With r2SCAN, we obtain for the Ba-Ir compound Ba5Ir2 (C2/c) a Fermi-level DOS including spin-orbit effects of 0.62 per eV per atom.

With r2SCAN+rVV10, we obtain for In4I4Br (C2/m) a perceptual lightness L* of 60, a CIE 1976 a* coordinate of -6, a CIE b* of 0.00 and a CIELAB chroma of 6.

Calculations on Li6WP4 (P63mc) with r2SCAN yield a closest W–P contact distance of 2.28 angstrom and a closest Li–P contact distance of 2.55 angstrom.

Calculations on the gallium chromium selenide GaCr2Se4 (Fd-3m) with r2SCAN yield a Ga-site V_zz of 0.00 ×10²¹ V/m², a Cr-site V_zz of -0.47 ×10²¹ V/m², a Cr-site field-gradient asymmetry parameter of 0.00, an unsigned quadrupole coupling constant (QCC) of Cr of 1.71 MHz, a highest pure quadrupole resonance frequency of chromium of 0.856 MHz and a Se-site V_zz of 18.4 ×10²¹ V/m².